Simulation summary

Ag2AlGaO4 (#164) by r2SCAN meta-GGA (remark: doubtful: it includes the strain energy of another functional's geometry) => heat of formation -1.8 eV per atom
Nb6SnZn (#200) by revPBE (remark: doubtful: it includes the strain energy of another functional's geometry) => heat of formation 0.0 eV per atom
Se4SnTi (#82) by DFT (PBE) => heat of formation -0.6 eV per atom
GeSc2Se4 (#119) by DFT (PBEsol) => heat of formation -1.2 eV per atom